Within r2SCAN+rVV10, Zn(0001) on C(110) (diamond structure) is found to have a vertical distance across the interface of 2.20 Å.

Within r2SCAN+rVV10, Na(110) in contact with Sr-ended SrZrO$_3$(101) is found to have a vertical distance across the interface of 2.69 Å.

Within r2SCAN+rVV10, Co(0001) in contact with V-ended V$_2$AlC(0001) is found to have a vertical distance across the interface of 2.10 Å.

Within r2SCAN+rVV10, Ta(110) in contact with HfSi(111) is found to have a vertical distance across the interface of 1.57 Å.

Cu(001) in contact with BaO-ended BaZrO$_3$(001) was studied in r2SCAN+rVV10, where its vertical distance across the interface equals 2.44 Å.

Within r2SCAN+rVV10, Ru(0001) in contact with corundum-structured Ga$_2$O$_3$(0001) is found to have a vertical distance across the interface of 2.06 Å.

Within r2SCAN+rVV10, CuAu(101) on CaTiO3(100) (orthorhombic perovskite structure) is found to have a vertical distance across the interface of 2.22 Å.

Co(0001) in contact with La$_2$SiO$_5$(100) was studied in r2SCAN+rVV10, where its vertical distance across the interface equals 1.75 Å.

Ni(111) in contact with MgO(110) was studied in r2SCAN+rVV10, where its vertical distance across the interface equals 2.11 Å.

Ni(111) in contact with KCl(110) was studied in r2SCAN+rVV10, where its vertical distance across the interface equals 2.52 Å.

CuAu(101) in contact with baddeleyite-structured HfO$_2$(111) was studied in r2SCAN+rVV10, where its vertical distance across the interface equals 1.89 Å.

Within r2SCAN+rVV10, CuPd(110) in contact with anatase-structured TiO$_2$(001) is found to have a vertical distance across the interface of 1.89 Å.

Within r2SCAN+rVV10, Ir(111) on N-ended Ta2N(11−21) (ε-Fe2N structure) is found to have a vertical distance across the interface of 1.61 Å.

Within r2SCAN+rVV10, Zn(0001) on TiO2-ended BaTiO3(001) (cubic perovskite structure) is found to have a vertical distance across the interface of 2.41 Å.

Within r2SCAN+rVV10, CuZn(110) in contact with Mo$_2$C(101) is found to have a vertical distance across the interface of 1.87 Å.

Within r2SCAN+rVV10, Pd(001) in contact with Y$_2$O$_3$(110) is found to have a vertical distance across the interface of 2.19 Å.

CuZn(110) in contact with ZrO2-ended BaZrO$_3$(001) was studied in r2SCAN+rVV10, where its vertical distance across the interface equals 2.47 Å.

Within r2SCAN+rVV10, Ir(111) in contact with Ta$_2$O$_5$(110) is found to have a vertical distance across the interface of 2.13 Å.

Mo(110) in contact with ZrC(110) was studied in r2SCAN+rVV10, where its vertical distance across the interface equals 1.68 Å.

Within r2SCAN+rVV10, W(110) in contact with TiC(110) is found to have a vertical distance across the interface of 1.49 Å.

Within r2SCAN+rVV10, TiAl(101) on InTaO4(−111) (wolframite structure) is found to have a vertical distance across the interface of 1.08 Å.

Within r2SCAN+rVV10, Pd(111) on NaTaO3(120) (orthorhombic perovskite structure) is found to have a vertical distance across the interface of 1.70 Å.

Within r2SCAN+rVV10, Al3Sc(111) on MgWO4(010) (wolframite structure) is found to have a vertical distance across the interface of 1.54 Å.

Rh(111) in contact with Sn-ended SrSnO$_3$(010) was studied in r2SCAN+rVV10, where its vertical distance across the interface equals 1.83 Å.

Zn(0001) in contact with polar orthorhombic hafnia-structured ZrO$_2$(100) was studied in r2SCAN+rVV10, where its vertical distance across the interface equals 2.24 Å.

Within r2SCAN+rVV10, In(101) in contact with Ta$_2$O$_5$(110) is found to have a vertical distance across the interface of 2.25 Å.

Cu(001) in contact with La-ended La$_2$SiO$_5$(010) was studied in r2SCAN+rVV10, where its vertical distance across the interface equals 1.79 Å.

Within r2SCAN+rVV10, Co(0001) on PbWO4(101) (scheelite structure) is found to have a vertical distance across the interface of 2.13 Å.

Pt$_3$Sn(111) in contact with CaWO$_4$(112) was studied in r2SCAN+rVV10, where its vertical distance across the interface equals 1.65 Å.

Ni(001) on ZrO2(101) (tetragonal zirconia structure) was studied in r2SCAN+rVV10, where its vertical distance across the interface equals 1.56 Å.

TiAl(101) in contact with SnO$_2$(101) was studied in r2SCAN+rVV10 (remark: the interface didn't stay intact), where its vertical distance across the interface equals 0.79 Å.

Co(0001) in contact with Li$_3$PO$_4$(010) was studied in r2SCAN+rVV10, where its vertical distance across the interface equals 2.43 Å.